Calculated properties

intermediate 2 of the MoO2(OH)-OMoO2OH + HF2⁻ reaction in water (Mo–O scission, cluster model of MoO3) (1 further explicit water, etchant at 1 mol/L, a path on which the metal first binds the new group; at this point: with the bond whole and a new group other than water on the metal) was studied in ωB97M-V/SMD//B3LYP-D4, where its Wiberg bond index of the Mo–O bond to the leaving group equals 0.56, its central Mo atomic charge (IAO) equals 1.95 e and its partial charge on the leaving oxygen from intrinsic atomic orbital analysis equals -0.80 e.